Calculated properties

With r2SCAN meta-GGA, we obtain for In6Zr in Fm-3m a mean free path l_e of conduction electrons at 300 K of 3.757 nm. Calculations on MoNbTa2 in Fm-3m with r2SCAN meta-GGA yield a mean free path l_e of conduction electrons at 300 K of 4.939 nm. Calculations on Heusler Ga2LiRh with DFT (PBEsol) yield a mean free path l_e of conduction electrons at 300 K of 5.138 nm. With r2SCAN meta-GGA, we obtain for PtSbSr in P63/mmc a mean free path l_e of conduction electrons at 300 K of 3.487 nm. With r2SCAN meta-GGA, we obtain for Ag2InTa in F-43m a mean free path l_e of conduction electrons at 300 K of 5.043 nm. Calculations on RuO2 in P42/mnm (+1% uniaxial strain along [100]) with r2SCAN meta-GGA yield a mean free path l_e of conduction electrons at 300 K of 5.415 nm. Calculations on MgTiZn2 in Fm-3m with r2SCAN meta-GGA yield a mean free path l_e of conduction electrons at 300 K of 9.732 nm. With r2SCAN meta-GGA, we obtain for Ca3InO in Pm-3m (remark: doubtful) a mean free path l_e of conduction electrons at 300 K of 2.908 nm. With r2SCAN meta-GGA, we obtain for AgCu2 in Fd-3m a mean free path l_e of conduction electrons at 300 K of 24.12 nm. Calculations on AgTe2S in Cm with r2SCAN meta-GGA yield a mean free path l_e of conduction electrons at 300 K of 1.732 nm. With r2SCAN meta-GGA, we obtain for NiSiTa in F-43m (at a pressure of 20 GPa) (remark: doubtful) a mean free path l_e of conduction electrons at 300 K of 1.486 nm.